crystal & symmetry & system & method & work function [eV] \\
\hline
Sn3Ge2 (100) surface & P4/mbm, No. 127 & 4.0 Å thick layer & DFT-PBEsol & 4.49 \\